1. Bi3VO7 in P-1, point defect H_i: derived from the study of a defect (r²SCAN, against HSE06's band edges), and from the study of self-trapping (r²SCAN, with the carrier's self-interaction removed) ΔE for replacing h⁺ with H⁺ -1.20 eV
2. α-copper metavanadate in P-1, (01-1) surface: r²SCAN+U+rVV10 surface energy 0.86 J/m^2
3. ZnIn2GeN4 in I-42m: HSE06 hybrid DFT computed energy gap 1.54 eV
4. Ba3Sr3Be2O8 in P1: r2SCAN meta-GGA density 5.29 g cm⁻³, energy above the convex hull of competing phases 27 meV per atom, E_coh per atom 5.50 eV per atom
5. MnTiO4 in P2/c: r²SCAN+U site magnetic moment (max.) 2.59 Bohr magnetons, volume magnetization μ_0M 0.00 T, E(lowest non-FM order) − E(FM) -4 meV per magnetic atom
6. InPaO4 in P2/c, (111) surface: r2SCAN meta-GGA surface energy 0.99 J/m^2
7. Ba3AlTa2NbO12 in C2/m: HSE06 hybrid DFT formation energy from the elements -3.01 eV per atom
8. SrAcMgO2(AsO4) in Pnma: HSE06 hybrid DFT computed E_g^dir 4.02 eV, computed band gap including spin-orbit coupling 3.98 eV
9. CaMg2Pt in Pnma, (101) surface: r2SCAN meta-GGA surface energy 0.85 J/m^2
10. CaMgCd2S4 in Pc: r²SCAN+rVV10 formation energy from the elements -1.33 eV per atom
11. zinc aluminum telluride (ZnAl2Te4) in Pmn2_1: a search for surface states (r²SCAN) computed total extent of surface states into the band gap 0.00 eV, computed energy by which filled surface states extend into the bandgap 0.00 eV, computed energy depth to which empty surface states extend into the bandgap 0.00 eV
12. ZnSn(BO3)2 in R-3: HSE06 hybrid DFT computed E_g^dir 5.58 eV, density 5.18 g cm⁻³, energy above the convex hull of competing phases 32 meV per atom
13. BaLa6O4(PO4)4 in P-1, (-211) surface, against: InP: r2SCAN meta-GGA semilocal IP 6.72 eV, semi-local DFT electron affinity (EA) 1.42 eV
14. Ba2Mg4Ni6Cu3 in R-3m: r2SCAN meta-GGA G 25 GPa, Young's modulus E 58 GPa
15. BaPbGaTaO6 in F-43m, (100) surface: r2SCAN meta-GGA surface energy 1.02 J/m^2
16. Ti4Co7Si4 in P-43m: r2SCAN meta-GGA density 6.57 g cm⁻³, energy above the convex hull of competing phases 30 meV per atom, E_coh per atom 5.37 eV per atom, DOS at E_F 0.34 per eV per atom
17. K2La2AlNb2O10 in I4/mmm, face: (0 0 1): r2SCAN meta-GGA relative area of the {001} form in the equilibrium morphology 70 %
18. CsLi2Sb in P-3m1: r²SCAN+rVV10, harmonic lowest zone-centre optical mode frequency calculated with r2SCAN (negative if imaginary) 32 1/cm, highest Γ-point phonon frequency without LO-TO splitting (r2SCAN) 336 1/cm, lowest r2SCAN phonon frequency at zone-boundary points q = G/2 (negative if imaginary) 18 1/cm, softest unstable phonon frequency calculated with the r2SCAN functional (negative, or 0 if there is none) 0 1/cm, highest frequency in the r²SCAN phonon dispersion 359 1/cm, mode-averaged phonon frequency ω_avg from the r2SCAN meta-GGA 169 1/cm
19. MnVW4Se12 in Amm2: HSE06 hybrid DFT computed energy gap 0.00 eV
20. TaNiP in Pnma, (013) surface, spin polarisation off: DFT (PBEsol) WF 4.43 eV
21. Ti9Si12Se2S in Pmmn: r2SCAN meta-GGA G 97 GPa, Young's modulus E 232 GPa
22. LiZn6RuMo16O56 in P1: r2SCAN meta-GGA (remark: the magnetic order is undecided) net spin moment 0.04 μ_B/atom
23. SnF3 in Fm-3m: r2SCAN meta-GGA net spin moment 0.00 μ_B/atom
24. Fe2PdAu in P4mm: r2SCAN meta-GGA density 12.05 g cm⁻³, E_coh per atom 4.26 eV per atom, DOS at E_F 0.792 per eV per atom
25. PbZn6In8Se20 in I-4: r2SCAN meta-GGA G 19 GPa, Young's modulus E 48 GPa
26. Sc4Zr5C8 in P-1, point defect He_i: r2SCAN meta-GGA binding energy of a single interstitial He atom -0.53 eV, lattice volume expansion due to a single helium interstitial 1.8 Å3, change in total magnetic moment of the cell on adding one He atom 0.00 Bohr magnetons
27. Ba3PbSe4 in Pm-3m: r2SCAN meta-GGA electronic part of the relative permittivity at the r²SCAN level 7.14
28. Hf2Ni12P7 in P-6: r2SCAN meta-GGA formation energy from the elements -0.74 eV per atom
29. SrPb2S3 in C2/m: r²SCAN+rVV10 density 6.21 g cm⁻³, energy above the convex hull of competing phases 14 meV per atom, E_coh per atom 4.17 eV per atom
30. CaMgBi in I4/mmm: r²SCAN+rVV10 density 5.43 g cm⁻³, energy above the convex hull of competing phases 22 meV per atom, E_coh per atom 2.92 eV per atom, DOS at E_F 0.19 per eV per atom
31. Ba2ScWO5N in I4mm, (110) surface: r2SCAN meta-GGA surface energy 1.24 J/m^2
32. AgPd7O12 in P2/m: r2SCAN meta-GGA atomic volume 11.3 Å³/atom